monoclinic O4STa2 (C2/m) by GGA-PBEsol => bulk modulus 129 GPa